{"formula": "orthorhombic SnCdAsP", "sg": "I212121", "case": "gap: HSE06, wavelength: 589, thickness: 500", "xc": "r2SCAN with spin-orbit coupling, by independent particles and with the shift to HSE06's gap", "spread in the absorption edge across light polarizations with SOC [eV]": 0.03, "maximum theoretical photovoltaic efficiency of a 500 nm thick absorber layer including spin-orbit coupling [%]": 22.1, "IPA optical dielectric constant including spin-orbit interaction": 11.50}
{"formula": "tetragonal Cd2TeSe", "sg": "P-4m2", "case": "gap: G0W0, wavelength: 589, thickness: 500", "xc": "r2SCAN with spin-orbit coupling, by independent particles and with the shift to G0W0's gap", "spread in the absorption edge across light polarizations with SOC [eV]": 0.06, "absorption coefficient at 589 nm with SOC [per μm]": 4.30, "maximum theoretical photovoltaic efficiency of a 500 nm thick absorber layer including spin-orbit coupling [%]": 30.1, "IPA optical dielectric constant including spin-orbit interaction": 6.53}